At the LDA level, Li7Ag2N3 (#166) shows a volume of 11.1 Å³ per atom.